## tetragonal Co2Ga2Hf2IrRh (P-4m2)
PBEsol results
remark: doubtful: two programs disagree under PBEsol
589 nm refractive index: 3.620
imaginary refractive index (193 nm): 2.209

## monoclinic Co2Cu3Pt2 (C2/m)
PBEsol results
remark: without LO-TO splitting
maximum zone-center phonon frequency (no LO-TO splitting): 260 cm⁻¹

## C22H17N (C2), at 2 GPa
HSE06+D3 results
unit cell dimension a: 10.63 Å
length of lattice vector b: 11.29 Å
c lattice constant: 5.708 Å
volumetric mass density: 1.436 g cm⁻³
average nearest-neighbor distance: 1.125 Å
shortest bond length from H to its first coordination sphere: 1.077 Å

## tetragonal IrPt3Si4Zr2 (P-4m2)
PBEsol results
density of states N(E) averaged over approximately EF ± 0.2 eV: 0.185 states/eV per atom

## cubic CrO6PbSnSr (F-43m)
GAM results
remark: doubtful: the average over energy may be far from the value at the Fermi level itself, and can even change the other way
density of states N(E) averaged over approximately EF ± 0.2 eV: 0.455 states/eV per atom

## tetragonal Ni7Pd9 (I4/mmm)
LDA results
remark: doubtful: a reported test of magnetic order or of stability may not show what is said of it
net magnetic moment μ: 0.51 Bohr magnetons per atom

## tetragonal AgGdSe2 (I4_1md), external pressure of 6 GPa
PBEsol+SOC results
net magnetic moment μ: 1.74 Bohr magnetons per atom

## monoclinic As4Ga2Sr3 (C2/c)
TASK results
calculated band-gap energy: 1.75 eV

## tetragonal Co3NiSi4Ta2 (P-4m2)
r2SCAN results
spin polarization near EF: -19.74 %
highest spin magnetic moment among all atomic sites: 0.728 μ_B
orbital magnetic moment of the most magnetic element: 0.015 μ_B

## triclinic BaNa2S3SeSi (P1)
WC results
remark: doubtful: it includes the strain energy of another functional's geometry
heat of formation: -1.30 eV per atom

## AgHgSI (Pmma), +1.6% biaxial strain in the (001) plane
PET-OMat-S (machine-learned potential) results
strain energy per atom: 1.314 meV atom⁻¹
direction-averaged in-plane stress σip (positive for tension): 0.432 GPa

## rhombohedral ReV (R-3m)
PBEsol results
density of states N(E) averaged over approximately EF ± 0.2 eV: 0.876 states/eV per atom
mean Fermi velocity ⟨vF⟩: 5.168 10⁵ m/s
relative energy E_rel (reference: Imma structure): 368.9 meV atom⁻¹

## RbReO4 (I41/a), +2% biaxial strain in the (100) plane
r2SCAN results
c lattice constant: 13.24 Å
volumetric mass density: 4.861 g cm⁻³
average nearest-neighbor distance: 1.931 Å
shortest bond length from Rb to its first coordination sphere: 2.935 Å
maximum distance from Rb to its first-shell neighbors: 3.003 Å
experiment: unstrained RbReO4 (H0_4, I41/a): a = 5.815, c = 13.193 Å, density 4.99 g/cm³

## orthorhombic AuPd3 (Cmmm), external pressure of 3 GPa
PBEsol results
density of states N(E) averaged over approximately EF ± 0.2 eV: 1.468 states/eV per atom
mean Fermi velocity ⟨vF⟩: 2.807 10⁵ m/s

## tetragonal Co3Ni (I4/mmm), -1% uniaxial strain parallel to [110]
r2SCAN results
unit cell dimension a: 3.487 Å
c lattice constant: 13.98 Å
volumetric mass density: 9.202 g cm⁻³
average nearest-neighbor distance: 2.455 Å
shortest bond length from Ni to its first coordination sphere: 2.455 Å
maximum distance from Ni to its first-shell neighbors: 2.476 Å

## tetragonal AgNaO4PTl (I-4)
WC results
mh* (harmonic average over directions): 2.012 m_e